RPBE run on copper diffusion along the coincidence-site-lattice interface between iridium (111) and nitrogen-terminated TiN(111), coincidence-site match of 16:13 surface cells, θ = 13.9°, TiN strain 0.8%, 0.8% (remark: the same calculation in r2SCAN missed its lab check; an idealized interface) finished: ΔE_seg (reference: most stable solute site in bulk Ir, negative = segregation favored) = -0.76 eV
r²SCAN run on carbon at a Σ5 (001) twist grain boundary in face-centered cubic iridium, boundary loaded with 1.35 solute atoms per nm² (remark: this method missed its lab check) finished: lowest segregation energy E_seg,min with respect to the most stable solute site in bulk Ir (negative if bound) = -1.21 eV
GGA-PBEsol run on In interface diffusion at the Ir(111) ∥ α-quartz SiO2(0001) CSL interface (O-terminated), coincidence-site match of 13:4 surface cells, θ = 13.9°, SiO2 strain -0.4%, -0.4% (remark: the same calculation in r2SCAN missed its lab check; an idealized interface; metastable, as the host can rebuild around the defect) finished: ΔE_seg (reference: most stable solute site in bulk Ir, negative = segregation favored) = -2.07 eV
r²SCAN run on H diffusion along the coherent interface of Ir(111) with Ru(0001), domain matching at 1:1 surface unit cells, 0° twist, Ru carrying strains of 0.5% and 0.5% (remark: this method missed its lab check; an idealized interface; the defect probably lies lower away from the interface) finished: ΔE_seg (reference: most stable solute site in bulk Ir, negative = segregation favored) = -0.37 eV
r²SCAN run on diffusion of C along the Ir(111)–TaN(0001) coincidence boundary, with N-terminated WC-type TaN, coincidence-site match of 16:13 surface cells, θ = 13.9°, TaN strain 2.7%, 2.7% (remark: this method missed its lab check; an idealized interface) finished: ΔE_seg (reference: most stable solute site in bulk Ir, negative = segregation favored) = -2.02 eV